First-principles data

[r2SCAN] LuPtAs (space group P6_3/mmc): absorption of a small sphere in water (400 to 700 nm) = 16 μm²/μm³, absorption of a small sphere in water (700 to 1350 nm) = 6.3 μm²/μm³
[r2SCAN+U+rVV10] SrMnCl6 (space group C2/c): electron mass (along b) = 1.4 m_e, electron mass (along c) = 1.5 m_e, electron mass (normal to the bc plane) = 9.3 m_e
[r2SCAN] EuPdIn (space group P-62m): states at the Fermi level per eV per atom of its element (Eu 5d) = 0.46, states at the Fermi level per eV per atom of its element (Eu 4f) = 0.83, states at the Fermi level per eV per atom of its element (Pd 4d) = 0.18, states at the Fermi level per eV per atom of its element (In 5s) = 0.034, states at the Fermi level per eV per atom of its element (In 5p) = 0.62
[r2SCAN] K2IrCl4F2 (space group C2/m): site moments (Ir) = 0.48 μB, site moments (F) = 0.07 μB